Calculated properties

At the GGA-PBEsol level, NbWCSi (Pmm2) shows an enthalpy of formation of -0.11 eV/atom. According to r2SCAN meta-GGA, AlIn2NAs2 (I-4m2) has an enthalpy of formation of -0.24 eV/atom.